Computed values

r2SCAN meta-GGA gives Hf$_2$PdGa$_2$ intermetallic (P4/mbm) a ρ × λ (worst axis) of 34.3 ×10⁻¹⁶ Ω m². r2SCAN+rVV10 predicts that CsReH$_2$Br$_8$ (C2/m) has a ρ × λ (worst axis) of 465 ×10⁻¹⁶ Ω m² and a degree of transport spin polarisation of 100 %. r2SCAN meta-GGA predicts that ScPt$_2$Sn intermetallic (Cmcm) has a ρ × λ (worst axis) of 34.2 ×10⁻¹⁶ Ω m². r2SCAN meta-GGA gives YAu3Zn2 (P63/mmc) a ρ × λ (worst axis) of 13.3 ×10⁻¹⁶ Ω m². r2SCAN meta-GGA gives La2Mn3IrSi4 (P-4m2) a ρ × λ (worst axis) of 35.2 ×10⁻¹⁶ Ω m² and a degree of transport spin polarisation of 3 %. r2SCAN meta-GGA gives LaAg$_6$Zn$_2$ intermetallic (P4/mmm) a ρ × λ (worst axis) of 18.2 ×10⁻¹⁶ Ω m². r2SCAN meta-GGA gives Sr$_2$Ir$_2$O$_7$ (strontium iridium oxide) (Imma) a ρ × λ (worst axis) of 86.7 ×10⁻¹⁶ Ω m² and a degree of transport spin polarisation of -10 %. r2SCAN meta-GGA gives PdAgAu$_2$Sn$_6$ intermetallic (P2$_1$/c) a ρ × λ (worst axis) of 19.8 ×10⁻¹⁶ Ω m². r2SCAN meta-GGA gives ScFe2Pd9 (P4/mmm) a ρ × λ (worst axis) of 20.6 ×10⁻¹⁶ Ω m² and a degree of transport spin polarisation of 35 %. r2SCAN meta-GGA gives LaMo$_6$Se$_8$ (lanthanum molybdenum selenide) (R$\bar{3}$) a ρ × λ (worst axis) of 94.0 ×10⁻¹⁶ Ω m² and a degree of transport spin polarisation of -21 %. r2SCAN meta-GGA predicts that Ag$_5$Ga$_3$ intermetallic (P$\bar{4}$m2) has a ρ × λ (worst axis) of 19.9 ×10⁻¹⁶ Ω m². r2SCAN+rVV10 gives La$_4$GaTe$_2$Se (P2/m) a ρ × λ (worst axis) of 31.7 ×10⁻¹⁶ Ω m². r2SCAN meta-GGA gives Mn$_2$Pt$_4$Zn$_3$ intermetallic (C2/m) a ρ × λ (worst axis) of 34.0 ×10⁻¹⁶ Ω m². r2SCAN meta-GGA predicts that LiSr$_3$Cd intermetallic (Cmcm) has a ρ × λ (worst axis) of 26.2 ×10⁻¹⁶ Ω m². r2SCAN meta-GGA predicts that PrOs2 (P63/mmc) has a ρ × λ (worst axis) of 12.0 ×10⁻¹⁶ Ω m². r2SCAN meta-GGA gives MnPd$_4$PtAs (manganese palladium platinum arsenide) (P4/mmm) a ρ × λ (worst axis) of 18.9 ×10⁻¹⁶ Ω m² and a degree of transport spin polarisation of 40 %. r2SCAN meta-GGA gives Zr$_5$Zn$_4$Ga intermetallic (P4/mmm) a ρ × λ (worst axis) of 33.7 ×10⁻¹⁶ Ω m². r2SCAN meta-GGA gives ScRhAu$_2$ intermetallic (I$\bar{4}$m2) a ρ × λ (worst axis) of 17.9 ×10⁻¹⁶ Ω m². r2SCAN meta-GGA gives Pd$_2$Pt$_8$Ge (palladium platinum germanide) (C2/m) a ρ × λ (worst axis) of 15.0 ×10⁻¹⁶ Ω m². r2SCAN+rVV10 gives Rb$_3$Ag$_2$PdBr$_9$ (rubidium silver palladium bromide) (P$\bar{3}$m1) a ρ × λ (worst axis) of 62.6 ×10⁻¹⁶ Ω m². r2SCAN meta-GGA predicts that MgZrZnAl intermetallic (Pmmm) has a ρ × λ (worst axis) of 21.9 ×10⁻¹⁶ Ω m². r2SCAN meta-GGA gives BaNi8As4 (I4/m) a ρ × λ (worst axis) of 19.0 ×10⁻¹⁶ Ω m². r2SCAN meta-GGA predicts that Sc$_2$Zn$_3$In$_3$ intermetallic (P$\bar{6}$m2) has a ρ × λ (worst axis) of 17.7 ×10⁻¹⁶ Ω m². r2SCAN meta-GGA predicts that Hf$_2$ZrNbO (hafnium zirconium niobium oxide) (P4/mmm) has a ρ × λ (worst axis) of 12.9 ×10⁻¹⁶ Ω m². r2SCAN+rVV10 predicts that SrMgBi$_2$ intermetallic (P4/nmm) has a ρ × λ (worst axis) of 456 ×10⁻¹⁶ Ω m². r2SCAN meta-GGA gives Ta2Ni9Zn (P4/mmm) a ρ × λ (worst axis) of 75.9 ×10⁻¹⁶ Ω m². r2SCAN meta-GGA gives Ag$_6$Au$_5$Ga intermetallic (C2/m) a ρ × λ (worst axis) of 13.0 ×10⁻¹⁶ Ω m². r2SCAN meta-GGA predicts that SrPd$_2$ intermetallic (P6$_3$/mmc) has a ρ × λ (worst axis) of 60.8 ×10⁻¹⁶ Ω m². r2SCAN meta-GGA predicts that Rb$_3$LiTl$_2$F$_9$ (rubidium lithium thallium fluoride) (P$\bar{3}$m1) has a ρ × λ (worst axis) of 620 ×10⁻¹⁶ Ω m². r2SCAN meta-GGA predicts that Mg$_4$Ga$_2$Al$_5$ intermetallic (P2/m) has a ρ × λ (worst axis) of 10.5 ×10⁻¹⁶ Ω m². r2SCAN meta-GGA predicts that LaRu$_2$Ga$_2$ intermetallic (I4/mmm) has a ρ × λ (worst axis) of 18.4 ×10⁻¹⁶ Ω m². r2SCAN+rVV10 gives AgPtTe$_4$ (silver platinum telluride) (C2/m) a ρ × λ (worst axis) of 20.9 ×10⁻¹⁶ Ω m².